According to PBE, C2 Si1 Ti1 in P3m1, no. 156 has a calculated smallest direct gap of 1.296 eV.

At the GW (G0W0@PBE) level, HfSnS4 in P-3m1 (+1.6% biaxial strain in the (0001) plane, other dimensions held) shows a calculated smallest direct gap of 2.581 eV.

According to HSE06@PBE, a sheet of Sb4Se3Te3 (+1.5% biaxial strain in its plane) has a calculated smallest direct gap of 1.267 eV.

According to HSE06@PBE, Ge1 O7 Si1 Y2 in C2/m, no. 12 (-2% strain applied along the [100] axis) has a calculated smallest direct gap of 6.290 eV.